First-principles data

Formula  System  Method  Remark  Initial-state Ga 1s binding-energy shift (relative to its element's mean in the defect-free film) [eV]  Initial-state Ga 1s binding-energy shift (relative to the same atom without the defect) [eV]
a-GaZnO (Ga:Zn = 2:1)  Ga atom (bonded to 4 O; 3.57 Å from the defect) at an O vacancy (charge 0; the missing O was bonded to 3 Ga; nearest metals Ga at 1.6 Å, Ga at 1.7 Å, Zn at 3.4 Å, Zn at 3.4 Å and Ga at 3.5 Å)  DFT-r2SCAN  not checked against measurements; a learned potential made the glass; includes a lasting rearrangement of the glass; with the core hole its sign may differ  0.03  0.10
a-GaZnO (Ga:Zn = 1:1)  Ga atom (bonded to 3 O; to 4 O without the defect; 1.34 Å from the defect) at an O vacancy with one H 3.9 Å away (charge -1; as H on metal; the missing O was bonded to 3 Ga; the metals nearest to the vacant site are Ga at 1.3 Å, Ga at 1.5 Å, Zn at 1.8 Å, Zn at 3.2 Å and Zn at 3.3 Å)  DFT-r2SCAN  not checked against measurements; a learned potential made the glass; metals trap two of the electrons; without the cell's charged background, about 0.2 eV higher per unit of positive charge; with the core hole its sign may differ  0.41  0.18
a-InGaO (In:Ga = 1:5)  Ga atom (bonded to 4 O; 3.37 Å from the defect) at an O vacancy holding two H (charge 0; as two H on metals; the missing O was bonded to 1 In and 2 Ga; nearest metals Ga at 1.6 Å, Ga at 2.1 Å, In at 2.4 Å, Ga at 3.2 Å and Ga at 3.6 Å)  DFT-r2SCAN  not checked against measurements; a learned potential made the glass; with the core hole its sign may differ  -0.18  -0.06
a-InGaO (In:Ga = 1:2)  Ga atom (bonded to 5 O; 3.67 Å from the defect) at interstitial H (charge -1; as a hydroxyl; nearest metals Ga at 2.3 Å, In at 2.5 Å, In at 2.5 Å, In at 2.8 Å and Ga at 3.1 Å)  DFT-r2SCAN  not checked against measurements; a learned potential made the glass; metals trap two of the electrons, and in HSE06 such forms are almost never as stable as charge +1; includes a lasting rearrangement of the glass; without the cell's charged background, about 0.2 eV higher per unit of positive charge; with the core hole its sign may differ  -0.01  0.19
Ga₂O₃ in the amorphous phase  Ga atom (bonded to 4 O; 3.27 Å from the defect) at an O vacancy holding one H (charge +1; as H on metal; the missing O was bonded to 3 Ga; nearest metals Ga at 1.6 Å, Ga at 2.8 Å, Ga at 3.0 Å, Ga at 3.1 Å and Ga at 3.3 Å)  DFT-r2SCAN  not checked against measurements; a learned potential made the glass; without the cell's charged background, about 0.2 eV higher per unit of positive charge; with the core hole its sign may differ  -0.11  0.18
amorphous InGaZnO_x (In/Ga/Zn molar ratio 2/3/1)  Ga atom (neighbours O at 1.81, 1.87 and 1.89 Å; H at 1.61 Å; nearest metal Zn at 3.01 Å; 1.61 Å from the defect) at an O vacancy holding one H (charge +1; as H on metal; the missing O was bonded to 2 In, 1 Ga and 1 Zn; nearest metals Ga at 2.1 Å, In at 2.2 Å, Zn at 2.3 Å, In at 2.9 Å and Ga at 3.5 Å)  DFT-r2SCAN  not checked against measurements; a learned potential made the glass; without the cell's charged background, about 0.2 eV higher per unit of positive charge; with the core hole its sign may differ  -0.44  0.07
amorphous InGaZnO_x (In/Ga/Zn molar ratio 1/2/1)  Ga atom (bonded to 4 O; 2.38 Å from the defect) at interstitial H (charge +1; as a hydroxyl; nearest metals Ga at 2.4 Å, Ga at 2.8 Å, Ga at 2.8 Å, Zn at 2.8 Å and Ga at 2.9 Å)  DFT-r2SCAN  not checked against measurements; a learned potential made the glass; includes a lasting rearrangement of the glass; without the cell's charged background, about 0.2 eV higher per unit of positive charge; with the core hole its sign may differ  0.09  0.26
amorphous Ga-Zn oxide (Ga:Zn = 5:1)  Ga atom (neighbours O at 1.83, 1.84 and 1.91 Å; H at 1.55 Å; nearest metal Ga at 2.98 Å; 1.55 Å from the defect) at interstitial H (charge -1; as H on metal; nearest metals Ga at 1.6 Å, Zn at 2.2 Å, Zn at 2.8 Å, Ga at 2.9 Å and Ga at 3.0 Å)  DFT-r2SCAN  not checked against measurements; a learned potential made the glass; usually not the lowest form at this charge; without the cell's charged background, about 0.2 eV higher per unit of positive charge; with the core hole its sign may differ  0.05  -0.18
amorphous InGaZnO_x (In/Ga/Zn molar ratio 2/1/3)  Ga atom (neighbours O at 1.86, 1.89, 1.89 and 1.93 Å; H at 1.82 Å; nearest metal Zn at 2.87 Å; 1.82 Å from the defect) at an O vacancy with two H 3.6 and 3.9 Å away (charge +2; as one H on metal and a hydroxyl; the missing O was bonded to 1 In and 3 Zn; the metals nearest to the vacant site are Zn at 1.7 Å, Zn at 2.2 Å, Zn at 2.2 Å, In at 2.5 Å and Zn at 3.0 Å)  DFT-r2SCAN  not checked against measurements; a learned potential made the glass; without the cell's charged background, about 0.2 eV higher per unit of positive charge; with the core hole its sign may differ  0.12  0.04
amorphous InGaZnO_x (In/Ga/Zn molar ratio 1/4/1)  Ga atom (bonded to 4 O; 3.78 Å from the defect) at an O vacancy holding one H (charge -1; as H on metal; the missing O was bonded to 1 In, 2 Ga and 1 Zn; nearest metals Zn at 2.1 Å, In at 2.2 Å, Ga at 2.2 Å, Ga at 2.8 Å and Zn at 3.1 Å)  DFT-r2SCAN  not checked against measurements; a learned potential made the glass; it may ionize in a larger cell; metals trap two of the electrons, and in HSE06 such forms are almost never as stable as charge +1; without the cell's charged background, about 0.2 eV higher per unit of positive charge; with the core hole its sign may differ  -0.09  0.09
a-GaZnO (Ga:Zn = 1:5)  Ga atom (bonded to 4 O; 2.63 Å from the defect) at an O vacancy (charge 0; the missing O was bonded to 1 Ga and 3 Zn; nearest metals Zn at 1.5 Å, Zn at 1.6 Å, Zn at 1.6 Å, Ga at 2.6 Å and Zn at 3.2 Å)  DFT-r2SCAN  not checked against measurements; a learned potential made the glass; with the core hole its sign may differ  -0.23  -0.12
InGaZnO₄ in the amorphous phase  Ga atom (bonded to 4 O; 3.49 Å from the defect) at an O vacancy (charge +2; the missing O was bonded to 1 In, 1 Ga and 2 Zn; nearest metals Zn at 2.2 Å, Zn at 2.4 Å, Ga at 2.5 Å, In at 2.6 Å and Ga at 3.5 Å)  DFT-r2SCAN  not checked against measurements; a learned potential made the glass; without the cell's charged background, about 0.2 eV higher per unit of positive charge; with the core hole its sign may differ  0.24  0.07